Simulation summary

[PBEsol] Lu2Cu2SrPbSe6 (space group Amm2): average distance from Sr to its 6 nearest neighbors = 3.108 angstrom
[r2SCAN+SOC] Ti5Nb3CN7 (space group Cm), tantalum incorporated on the niobium sublattice (site 2 of 2), sublattice concentration 1/6: DOS near E_F (about ±0.4 eV) = 0.397 states/eV per atom
[SCAN+rVV10] Ba2MgAl2As4 (space group C2/m) (remark: doubtful: it includes the strain energy of another functional's geometry): ΔH_f = -0.95 eV per atom
[BLYP] Cu3Si, (0001) film, about 8 Å thick, with Pd for the outermost Cu (remark: doubtful): DOS near E_F (about ±0.2 eV) = 0.424 states/eV per atom